Calculated properties

With r2SCAN, we obtain for tetragonal CoYC (P4/mmm, #123) a heat of formation of -0.30 eV/atom.